HSE run on BiC3N3H6S6 in P-1, No. 2 finished: theoretical direct band gap = 3.32 eV, theoretical fundamental gap including spin–orbit effects = 2.69 eV, theoretical min. direct gap (incl. SOC) = 2.78 eV